Simulation summary

Task: estimate the LC-ωPBE-D3(BJ)/SMD//B3LYP-D4 result for the aqueous cleavage of the Si-N bond of Si(NH2)3-N(SiH3)2 (a cluster model of silicon nitride) by HO2⁻ (keeping its O-O bond) (3 further explicit waters, etchant at 1 mol/L, associative path) (remark: this method missed its lab check).
Answer: Gibbs free energy of the reactant complex relative to the separated reactants at 25 °C 19.5 kJ/mol, activation free energy from the separated reactants to the first transition state (Si–O bond formation) at 25 °C 42.7 kJ/mol, G<sub>rel</sub> of the intermediate (adduct, 25 °C, separated reactants as reference) 37.1 kJ/mol, relative Gibbs energy of TS2 (Si-N cleavage and H transfer, 25 °C, separated reactants = 0) 78.2 kJ/mol and product-complex free energy at 25 °C, referenced to the free reactants -14.3 kJ/mol

Task: estimate the r2SCAN+rVV10 result for a free-standing (112) film of 8 cation layers cut from tetragonal (P42/nmc) ZrO2 (indexed on a 3.6 × 3.6 × 5.2 Å cell, 2×1 cell, bare) (remark: the same calculation in HSE06 missed its lab check; it may have no barrier to the lower form; only metastable; the k-mesh can miss a band edge).
Answer: bulk-referenced ionization potential (average of the two surfaces) 7.08 eV

Q: What does RPBE//rev-vdW-DF2 give for the reaction Ta(C2H4)(CH3)3Cl* → Ta(CH3)3Cl* + C2H4* on Al-terminated Al3Ta(110) (remark: this method puts whole depositions too far uphill)?
A: The ΔE<sub>r</sub> (each adsorbed species calculated separately) is -0.72 eV.

Q: What does rev-vdW-DF2//r2SCAN+rVV10 give for WF<sub>6</sub> adsorbate on a bare hexagonal La<sub>2</sub>O<sub>3</sub>(0001) slab (coverage 0.83 per nm², intact) (remark: not checked against measurements; a bond of the surface opens)?
A: The energy of adsorption, negative when adsorption is favorable is -2.25 eV.

Task: estimate the r2SCAN+rVV10 result for polar orthorhombic (Pca21) ZrO<sub>2</sub> with Ca on 3.12% of the cation sites and Nb on 6.25% of the cation sites (stress-free, one quasi-random Zr29Nb2CaO64 cell, single domain, axis 1 the long one and 3 along the polarization as counted from fluorite) (remark: not checked against measurements).
Answer: piezoelectric stress coefficient e<sub>33</sub> -1.65 C/m2, piezoelectric stress coefficient e<sub>31</sub> -1.85 C/m2, piezoelectric stress coefficient e<sub>32</sub> -1.94 C/m2, piezoelectric stress coefficient e<sub>15</sub> -0.25 C/m2 and piezoelectric stress coefficient e<sub>24</sub> 0.79 C/m2

Task: estimate the PBE0-D3(BJ) result for gaseous RhCp(C2H4)(CO).
Answer: shortest Rh–C bond distance between the central atom and a ligand 1.825 Å, upper end of the range of central Rh to ligand C distances 2.285 Å, IAO net atomic charge on the central rhodium atom 0.66 e and atoms-in-molecules (AIM) charge of the central Rh atom 0.49 e

Task: estimate the RPBE//rev-vdW-DF2 result for the CNH<sub>2</sub>* → CNH* + H* step on the Si-terminated PtSi(011) slab (axes b < a < c) (remark: not checked against measurements; the surface itself rearranges).
Answer: ΔE<sub>r</sub> (each adsorbed species calculated separately) -0.08 eV

Q: What does rev-vdW-DF2//r2SCAN+rVV10 give for the reaction [C2H3O2]* + MoOF4 → F* + [C2H3O2]MoOF3 at a full inhibitor layer of acetic acid (bound by AcOH + OH* → C2H3O2* + H2O; 3.4 per nm²) on amorphous SiO2 with 4.1 OH per nm² (1.45 nm² cell) (remark: not checked against measurements; from a constrained structure, not a true saddle; one patch of a glass that a learned potential made; the slab has a lower form)?
A: The E<sub>TS</sub> relative to the separated reactants is -0.21 eV and the activation barrier from the adsorbed state is 0.66 eV.